Computed values

- A-type La₂O₃, iron at the lanthanum position (Fe(La)), charge +2, spin 7/2, about Cs symmetry, nucleus: La with 7 O at 2.34 to 2.72 Å, 3.41 Å from the atom with the most spin, mean of 2 alike: r2SCAN on HSE06 geometries Voronoi spin population of the atom 0.002 electrons
- Ge(111), with one H on each top Ge atom, etch step H(g) → H (on the site's own Ge), with the surface's Ge-Ge (the named bond) parted (the first reaction of H• near the Ge-Ge back bond of (*Ge)2GeH2; once the site has reacted with 1 H2), 1.25 nm² cell: HSE06-D3(BJ)//r2SCAN+rVV10 (remark: not checked against measurements) E_rxn (product minus isolated reactants) -1.24 eV
- amorphous Ga-Zn oxide (Ga:Zn = 5:1), Ga atom (bonded to 5 O; 3.40 Å from the defect) at an O vacancy holding two H (charge 0; as two H on metals; the missing O was bonded to 3 Ga; nearest metals Ga at 1.9 Å, Ga at 2.1 Å, Ga at 2.6 Å, Ga at 3.0 Å and Ga at 3.4 Å): r²SCAN (remark: not checked against measurements; a learned potential made the glass; with the core hole its sign may differ) initial-state Ga 1s core-level binding energy shift relative to the Ga average in the defect-free film -0.78 eV, Ga 1s BE shift (initial state only, same atom, defective minus pristine) 0.23 eV
- layered hexagonal ZnO alloyed with Ca (8.33% of the cation sublattice), flat layers imposed, ε_xx = ε_yy = +1% referred to the wurtzite phase's (0001) plane, one SQS realization, Zn₄₄Ca₄O₄₈: r2SCAN+rVV10 mean Zn charge state from Bader partitioning, positive for electron loss 1.30 e, mean Ca charge state from Bader partitioning, positive for electron loss 1.51 e, mean O charge state from Bader partitioning, positive for electron loss -1.32 e
- a Ge dangling bond (backed by two Si and one Ge) with added O near the interface of SiO2 on relaxed Si0.5Ge0.5(001), 0.9 Å into the Si0.5Ge0.5 from interface 1: HSE06 (remark: one site in one model; the passivant also bonds to other atoms; its rebonding leaves an atom further out short of a bond) net spin magnetic moment in charge state 0 1 μ_B, O–Si bond length, the shortest bond of the O atom, in charge state 0 1.626 Å, IAO atomic charge of O for the defect in charge state 0 -0.85 e, maximum Hirshfeld spin moment on a single atom (Ge), charge state 0 0.54 μ_B
- glassy In₂O₃, In atom (bonded to 4 O; to 5 O without the defect; 2.30 Å from the defect) at an O vacancy (charge 0; the missing O was bonded to 4 In; nearest metals In at 1.9 Å, In at 2.1 Å, In at 2.3 Å, In at 2.8 Å and In at 3.9 Å): r²SCAN (remark: not checked against measurements; a learned potential made the glass; the structure isn't a minimum in HSE06; it may ionize in a larger cell; with the core hole its sign may differ) initial-state In 1s core-level binding energy shift relative to the In average in the defect-free film 0.30 eV, In 1s BE shift (initial state only, same atom, defective minus pristine) 0.42 eV
- α-cristobalite SiO2(101) with 4.9 single silanols per nm², band of the antisymmetric deformation of CH3 bonded to N (12 modes per cell) at the reacting site after the step O-SiMe3* + Sn(NMe2)4 → O-Sn(NMe2)3* + SiMe3(NMe2) (earlier: SiMe3(NMe2) binds at O-H and loses NMe2 as HNMe2), 1.6 nm² cell: rev-vdW-DF2 (remark: not checked against measurements; the product may have lower forms) infrared intensity per cell for polarization perpendicular to the surface 28 km/mol
- In-Ga-O in the amorphous phase (In:Ga at. ratio 1:2), O atom (bonded to 2 In and 1 Ga; 3.36 Å from the defect) at interstitial H (charge +1; as a hydroxyl; nearest metals Ga at 2.6 Å, Ga at 2.6 Å, Ga at 2.7 Å, Ga at 3.1 Å and In at 3.3 Å): HSE06 on r2SCAN geometries (remark: such values missed their lab check; a learned potential made the glass; includes a lasting rearrangement of the glass) NQCC C_Q for ¹⁷O 5.77 MHz
- clean (111) surface of bixbyite Y₂O₃, reaction YCl3(CO)* + 3 H* (on O) → Y vacancy holding 3 H + YCl3(CO)(g) at a top Y atom (originally bonded to 5 O), 1.94 nm² surface cell: HSE06-D3(BJ)//r2SCAN+rVV10 (remark: not checked against measurements; a state may be metastable) ΔE_des of the etch product 7.01 eV
- Al(C₂H₅)₃ on Al-terminated Al₃Ta(110) with 2.9 preadsorbed N(CH₃)₂ per nm², surface cell area 1.4 nm²: rev-vdW-DF2 (remark: this method missed its lab check on clean surfaces; it may split as it lands) E_ad (negative = bound) -0.64 eV
- Zn₀.₆₇Mg₀.₃₃O with 8.33% cation-site Ga doping compensated by 4.17% cation-site vacancies in the layered-hexagonal (h-BN-type) phase, layers held planar, unstressed, disorder represented by a single Zn₂₆Mg₁₆Ga₄O₄₈ quasirandom cell: PBEsol (remark: not checked against measurements) energy above the wurtzite phase 16.4 meV per formula unit
- Ti-substituted Pca2₁ ZrO₂, 12.5% of cation sites, Zr₂₈Ti₄O₆₄ SQS supercell, one configuration, matched to the polar phase's (111) plane at +2% biaxial strain, own lowest-energy orientation: r2SCAN+rVV10 (remark: not checked against measurements; the best-oriented polar phase is strongly distorted) min(a_pc, b_pc, c_pc) 5.049 Å, intermediate pseudocubic lattice constant 5.083 Å, longest cell edge in the pseudocubic setting 5.336 Å
- Hf(NH)I₄(a) → HfI₄(a) + NH(a), HfN(100), Hf/N termination: harmonic transition-state theory on rev-vdW-DF2 (remark: this method missed its lab check on barriers; the saddle has no imaginary mode on a rigid slab) log10 of the forward rate constant in s⁻¹ at 200 °C -8.8, log10 of the forward rate constant in s⁻¹ at 300 °C -5.1, log10 of the forward rate constant in s⁻¹ at 400 °C -2.5, log10 k_b (s⁻¹ per site, unit coverages) at 300 °C 1.9
- tetragonal TiBaO₃ [P4mm, tetragonal], iridium at the titanium position (Ir(Ti)): r2SCAN with HSE06 band edges (remark: the perfect host is probably unstable at 0 K; spin-orbit coupling matters here, and is left out; less sure for a partly filled d or f shell; the host's gap is unsure) triple donor level (+2/+3) above E_v 0.64 eV, triple donor level (+2/+3) below E_c 2.66 eV
- insertion HfF₄(g) + GeH₂(g) → Hf(GeH₂F)F₃(g): ωB97X-D3(BJ) reacting Hf-F bond length in reactant 1 1.90 Å, BO_Mayer(Hf–F) of the reacting bond in reactant 1 0.98, Hf partial charge in the first reactant (Hirshfeld scheme) 1.07 e
- sapphire (Al₂O₃), niobium at the aluminum position (Nb(Al)), charge 0, spin 1, about C3 symmetry, nucleus: Nb with 6 O at 2.04 to 2.13 Å, part of the defect and with the most spin: DD-PBE0 on HSE06 geometries (remark: transition-metal guests' couplings missed their lab check; much of the isotropic part may be the PAW potential's error; the PAW potential put a test molecule's isotropic part far off; the orbital term is left out, and may be large) ⁹³Nb Fermi contact hyperfine coupling a_iso -281 MHz